First-principles data

Within r2SCAN+rVV10, a shorted parallel-plate capacitor made of (0001)-oriented WZ ZnO and (111)-oriented, nitrogen-terminated VN electrodes (8 cation planes thick, rock-salt VN strained to fit the film, abrupt single-domain model, at the interface that the polarization points away from) (remark: not checked against measurements; an electrode reconstructed) is found to have an interlayer spacing between the last cation layer of the film and the first electrode layer of 3.24 angstrom, an intralayer buckling of the electrode's 1st layer of 0.11 angstrom, a total Bader charge in the interface-side half of the electrode slab of 2.32 e/nm², an average net Bader charge of the outermost O in the film of -1.19 e and a maximum O–cation rumpling at the film's termination (positive for O outward) of 0.73 angstrom.
a zero-bias junction of FE Hf₀.₅Zr₀.₅O₂(001) (Pca2_1) with Ti-terminated TiN(111) on both sides (8 cation planes thick, ordered alloy, rock-salt TiN strained to fit the film, abrupt single-domain model, polarization counted from cubic fluorite, with W in place of the metal of the electrode's first plane at its top interface, polarized away from the top interface, at the interface that the polarization points toward) was studied in r2SCAN+rVV10 (remark: not checked against measurements; the film became distorted at an interface; the film reconstructed here), where its interlayer spacing between the last cation layer of the film and the first electrode layer equals 2.64 angstrom, its intralayer buckling of the electrode's 1st layer equals 0.22 angstrom, its total Bader charge in the interface-side half of the electrode slab equals 5.54 e/nm², its average net Bader charge of the outermost O in the film equals -1.41 e and its maximum O–cation rumpling at the film's termination (positive for O outward) equals 1.56 angstrom.
Within r2SCAN+rVV10, a shorted parallel-plate capacitor made of (0001)-oriented WZ Al₀.₆₇Sc₀.₃₃N and (111)-oriented, titanium-terminated TiN electrodes (8 cation planes thick, ordered alloy with zigzag chains of the rarer cation, rock-salt TiN strained to fit the film, abrupt single-domain model, with Ta in place of the metal of the electrode's first plane at its top interface, polarized toward the top interface, at the interface that the polarization points toward) (remark: not checked against measurements; the electrode is strained by up to 5.6%) is found to have an interlayer spacing between the last cation layer of the film and the first electrode layer of 2.68 angstrom, an intralayer buckling of the electrode's 1st layer of 0.23 angstrom, a total Bader charge in the interface-side half of the electrode slab of -3.01 e/nm², an average net Bader charge of the outermost N in the film of -2.22 e and a maximum N–cation rumpling at the film's termination (positive for N outward) of -0.52 angstrom.
FE HfO₂(111) (Pca2_1) between (111)-oriented gold plates with no voltage across them (6 cation planes thick, fcc Au strained to fit the film, abrupt single-domain model, polarization counted from cubic fluorite, at the interface that the polarization points toward) was studied in r2SCAN+rVV10 (remark: not checked against measurements; the electrode is strained by up to 7.7%; an electrode reconstructed), where its interlayer spacing between the last cation layer of the film and the first electrode layer equals 3.31 angstrom, its intralayer buckling of the electrode's 1st layer equals 1.45 angstrom, its total Bader charge in the interface-side half of the electrode slab equals -1.15 e/nm², its average net Bader charge of the outermost O in the film equals -1.30 e and its maximum O–cation rumpling at the film's termination (positive for O outward) equals 0.87 angstrom.
a zero-bias junction of FE HfO₂(001) (Pca2_1) with Zr-terminated ZrB₂(0001) on both sides (8 cation planes thick, AlB2-type ZrB2 strained to fit the film, abrupt single-domain model, polarization counted from cubic fluorite, at the interface that the polarization points toward) was studied in r2SCAN+rVV10 (remark: not checked against measurements; the film reconstructed here), where its interlayer spacing between the last cation layer of the film and the first electrode layer equals 2.83 angstrom, its intralayer buckling of the electrode's 1st layer equals 0.17 angstrom, its total Bader charge in the interface-side half of the electrode slab equals 5.83 e/nm², its average net Bader charge of the outermost O in the film equals -1.38 e and its maximum O–cation rumpling at the film's termination (positive for O outward) equals 1.55 angstrom.
Within r2SCAN+rVV10, a short-circuited capacitor of orthorhombic Pca2_1 Hf₀.₅Zr₀.₅O₂(001) with ZrN(001) electrodes (8 cation planes thick, ordered alloy, rock-salt ZrN strained to fit the film, abrupt single-domain model, polarization counted from cubic fluorite, at the interface that the polarization points toward) (remark: not checked against measurements) is found to have an interlayer spacing between the last cation layer of the film and the first electrode layer of 2.54 angstrom, an intralayer buckling of the electrode's 1st layer of 0.40 angstrom, a total Bader charge in the interface-side half of the electrode slab of -0.03 e/nm², an average net Bader charge of the outermost O in the film of -1.37 e and a maximum O–cation rumpling at the film's termination (positive for O outward) of 0.53 angstrom.
Within r2SCAN+rVV10, a zero-bias (short-circuit) wurtzite GaN(0001) capacitor with two NbO₂-terminated SrNbO₃(001) contacts (8 cation planes thick, cubic perovskite SrNbO3 strained to fit the film, single domain, at the interface that the polarization points away from) (remark: not checked against measurements; an interface reacted) is found to have an interlayer spacing between the last cation layer of the film and the first electrode layer of 2.88 angstrom, an intralayer buckling of the electrode's 1st layer of 0.72 angstrom, a total Bader charge in the interface-side half of the electrode slab of 4.26 e/nm², an average net Bader charge of the outermost N in the film of -1.56 e and a maximum N–cation rumpling at the film's termination (positive for N outward) of 0.80 angstrom.
a shorted capacitor of tetragonal (P4mm) PbZr0.5Ti0.5O3 (001) between Ir-ended IrAl(001) electrodes (16 cation planes thick, ending in (Zr,Ti)O2 below and PbO above, ordered alloy, CsCl-type IrAl strained to fit the film, abrupt single-domain model, polarized toward the top interface, at the interface that the polarization points away from) was studied in r2SCAN+rVV10 (remark: not checked against measurements; the electrode is strained by up to 5.7%), where its interlayer spacing between the last cation layer of the film and the first electrode layer equals 2.39 angstrom, its intralayer buckling of the electrode's 1st layer equals 0.01 angstrom, its total Bader charge in the interface-side half of the electrode slab equals 2.51 e/nm², its average net Bader charge of the outermost O in the film equals -1.17 e and its maximum O–cation rumpling at the film's termination (positive for O outward) equals 0.34 angstrom.
a KNbO₃(001) thin-film capacitor (polar tetragonal P4mm phase) with Co-terminated CoAl(001) electrodes at zero bias (short circuit) (16 cation planes thick, ending in NbO2 below and KO above, CsCl-type CoAl strained to fit the film, abrupt single-domain model, polarized toward the top interface, at the interface that the polarization points toward) was studied in r2SCAN+rVV10 (remark: not checked against measurements), where its interlayer spacing between the last cation layer of the film and the first electrode layer equals 2.26 angstrom, its intralayer buckling of the electrode's 1st layer equals 0.24 angstrom, its total Bader charge in the interface-side half of the electrode slab equals 0.91 e/nm², its average net Bader charge of the outermost O in the film equals -1.16 e and its maximum O–cation rumpling at the film's termination (positive for O outward) equals 0.21 angstrom.
a shorted parallel-plate capacitor made of (0001)-oriented WZ Al₀.₇₅Y₀.₂₅N and (111)-oriented, tantalum-terminated TaC electrodes (8 cation monolayers, zigzag-chain minority-cation order, rs-TaC epitaxially strained to the film, abrupt interfaces, single-domain state, values for the interface that P points toward) was studied in r2SCAN+rVV10 (remark: not checked against measurements; the electrode is strained by up to 6.2%), where its interlayer spacing between the last cation layer of the film and the first electrode layer equals 2.42 angstrom, its intralayer buckling of the electrode's 1st layer equals 0.16 angstrom, its total Bader charge in the interface-side half of the electrode slab equals 0.70 e/nm², its average net Bader charge of the outermost N in the film equals -2.28 e and its maximum N–cation rumpling at the film's termination (positive for N outward) equals -0.01 angstrom.
Within r2SCAN+rVV10, a zero-bias junction of FE HfO₂(001) (Pca2_1) with Ti-terminated TiN(111) on both sides (8 cation planes thick, rock-salt TiN strained to fit the film, abrupt single-domain model, polarization counted from cubic fluorite, with 1 O removed for each outermost cation at its top interface, polarized away from the top interface, at the interface that the polarization points away from) (remark: not checked against measurements) is found to have an interlayer spacing between the last cation layer of the film and the first electrode layer of 2.69 angstrom, an intralayer buckling of the electrode's 1st layer of 0.04 angstrom and a total Bader charge in the interface-side half of the electrode slab of 0.54 e/nm².
a wurtzite Zn₀.₆₇Mg₀.₃₃O(0001) film sandwiched between two Ta(110) electrodes under short-circuit boundary conditions (8 cation planes thick, ordered alloy with zigzag chains of the rarer cation, bcc Ta strained to fit the film, single domain, at the interface that the polarization points toward) was studied in r2SCAN+rVV10 (remark: not checked against measurements; an interface reacted; the film reconstructed here), where its interlayer spacing between the last cation layer of the film and the first electrode layer equals 2.55 angstrom, its intralayer buckling of the electrode's 1st layer equals 0.14 angstrom, its total Bader charge in the interface-side half of the electrode slab equals 5.55 e/nm², its average net Bader charge of the outermost O in the film equals -1.42 e and its maximum O–cation rumpling at the film's termination (positive for O outward) equals 1.50 angstrom.
Within r2SCAN+rVV10, WZ AlN(0001) between (0001)-oriented ruthenium plates with no voltage across them (8 cation planes thick, hcp Ru strained to fit the film, abrupt single-domain model, with 1/3 N removed for each outermost cation at its top interface, polarized away from the top interface, at the interface that the polarization points away from) (remark: not checked against measurements) is found to have an interlayer spacing between the last cation layer of the film and the first electrode layer of 2.26 angstrom, an intralayer buckling of the electrode's 1st layer of 0.42 angstrom, a total Bader charge in the interface-side half of the electrode slab of -3.83 e/nm², an average net Bader charge of the outermost N in the film of -2.02 e and a maximum N–cation rumpling at the film's termination (positive for N outward) of 0.52 angstrom.